DFT results

According to r2SCAN+rVV10 with HSE06 band edges, interstitial Cl in ScOCl [Pmmn] (in the growth that favours it most) has a formation energy with Fermi level at valence band top (charge +1) of 0.17 eV, a formation energy with Fermi level at valence band top (charge 0) of 1.96 eV and a formation energy with Fermi level at valence band top (charge -1) of 4.07 eV.
At the r2SCAN with HSE06 band edges level, Zr on Sc's site in RbBaScSi3O9 [P21/c] (in the growth that favours it most) (remark: further charges may be stable) shows a formation energy with Fermi level at valence band top (charge +1) of -4.12 eV.
At the r2SCAN with HSE06 band edges level, an O-site vacancy (V<sub>O</sub>) in K<sub>3</sub>Cd<sub>2</sub>SbO<sub>6</sub> [C2/m] (4i, frac. coords. 0.27 0 0.69, growth conditions minimizing the defect's E<sub>form</sub>) (remark: further charges may be stable) shows a formation energy with Fermi level at valence band top (charge +2) of -2.56 eV, a formation energy with Fermi level at valence band top (charge +1) of -0.65 eV and a formation energy with Fermi level at valence band top (charge 0) of 1.57 eV.
According to r2SCAN with HSE06 band edges, a Sr-site vacancy (V<sub>Sr</sub>) in Sr<sub>3</sub>ZnPdO<sub>6</sub> [R-3c] (in the growth regime where the defect forms most readily) has a formation energy with Fermi level at valence band top (charge +2) of 4.70 eV, a formation energy with Fermi level at valence band top (charge 0) of 4.64 eV, a formation energy with Fermi level at valence band top (charge -1) of 4.93 eV and a formation energy with Fermi level at valence band top (charge -2) of 5.85 eV.
At the r2SCAN+rVV10 with HSE06 band edges level, interstitial Cr (Cr<sub>i</sub>) in rhombohedral antimony(III) telluride (in the growth regime where the defect forms most readily) (remark: further charges may be stable) shows a formation energy with Fermi level at valence band top (charge +4) of 1.74 eV, a formation energy with Fermi level at valence band top (charge +3) of 1.41 eV, a formation energy with Fermi level at valence band top (charge +2) of 1.21 eV and a formation energy with Fermi level at valence band top (charge +1) of 1.21 eV.
At the r2SCAN+rVV10 with HSE06 band edges level, W on Nb's site in Ag3NbSe2S2 [Cmm2] (in the growth that favours it most) shows a formation energy with Fermi level at valence band top (charge +1) of 0.79 eV, a formation energy with Fermi level at valence band top (charge 0) of 1.88 eV and a formation energy with Fermi level at valence band top (charge -1) of 3.90 eV.
According to r2SCAN+rVV10 with HSE06 band edges, a S interstitial (S<sub>i</sub>) in ordered SrSe<sub>0.75</sub>S<sub>0.25</sub> [P4/mmm] (in the growth regime where the defect forms most readily) has a formation energy with Fermi level at valence band top (charge +2) of 1.32 eV, a formation energy with Fermi level at valence band top (charge +1) of 1.01 eV, a formation energy with Fermi level at valence band top (charge 0) of 1.20 eV, a formation energy with Fermi level at valence band top (charge -1) of 4.38 eV and a formation energy with Fermi level at valence band top (charge -2) of 6.87 eV.
According to r2SCAN with HSE06 band edges, interstitial Zn (Zn<sub>i</sub>) in cubic scandia (in the growth regime where the defect forms most readily) (remark: further charges may be stable) has a formation energy with Fermi level at valence band top (charge +2) of -3.26 eV, a formation energy with Fermi level at valence band top (charge +1) of 1.39 eV, a formation energy with Fermi level at valence band top (charge 0) of 5.51 eV, a formation energy with Fermi level at valence band top (charge -1) of 10.77 eV and a formation energy with Fermi level at valence band top (charge -2) of 15.89 eV.
According to r2SCAN with HSE06 band edges, substitutional Li on the Zn site (Li<sub>Zn</sub>) in ZnPdF<sub>6</sub> [R-3] (in the growth regime where the defect forms most readily) (remark: further charges may be stable) has a formation energy with Fermi level at valence band top (charge 0) of 1.64 eV and a formation energy with Fermi level at valence band top (charge -1) of 2.76 eV.
According to r2SCAN with HSE06 band edges, a Mg-site vacancy (V<sub>Mg</sub>) in Mg<sub>2</sub>C<sub>3</sub> (magnesium sesquicarbide) [C2/m] (in the growth regime where the defect forms most readily) (remark: further charges may be stable) has a formation energy with Fermi level at valence band top (charge -2) of 4.40 eV.
At the r2SCAN with HSE06 band edges level, Sc vacancy in K4Er3ScO8 [R-3m] (in the growth that favours it most) shows a formation energy with Fermi level at valence band top (charge +1) of 4.14 eV, a formation energy with Fermi level at valence band top (charge -2) of 6.96 eV and a formation energy with Fermi level at valence band top (charge -3) of 9.06 eV.
According to r2SCAN with HSE06 band edges, a Sn-site vacancy (V<sub>Sn</sub>) in chalcopyrite zinc tin phosphide (in the growth regime where the defect forms most readily) (remark: further charges may be stable) has a formation energy with Fermi level at valence band top (charge +2) of 1.65 eV, a formation energy with Fermi level at valence band top (charge +1) of 1.69 eV, a formation energy with Fermi level at valence band top (charge 0) of 1.97 eV, a formation energy with Fermi level at valence band top (charge -1) of 3.91 eV, a formation energy with Fermi level at valence band top (charge -2) of 5.65 eV and a formation energy with Fermi level at valence band top (charge -3) of 7.15 eV.